Calculated properties

Calculations on ordered In₀.₂₅Al₀.₇₅As (space group I-42m) with r2SCAN+rVV10 yield a volume of 23.9 Å³/atom.
With r²SCAN, we obtain for Sc₂HOS (space group P3m1) a volume of 13.2 Å³/atom.
With r²SCAN, we obtain for SmPt₂B₂C (space group I4/mmm) a volume of 13.1 Å³/atom.
Calculations on CrMo₈O₂₇ (space group Ama2) with r2SCAN+U yield a volume of 12.9 Å³/atom.